With r2SCAN, we obtain for BeSe (beryllium selenide) (F-43m, #216) (under [100] uniaxial tensile stress) a length of the most stretched Be–Se bond at 0% tensile strain of 2.238 angstrom, a length of the most stretched Be–Se bond at 1% tensile strain of 2.241 angstrom, a length of the most stretched Be–Se bond at 2.5% tensile strain of 2.246 angstrom, a length of the most stretched Be–Se bond at 5% tensile strain of 2.257 angstrom, a length of the most stretched Be–Se bond at 7.5% tensile strain of 2.269 angstrom and a length of the most stretched Be–Se bond at 10% tensile strain of 2.283 angstrom.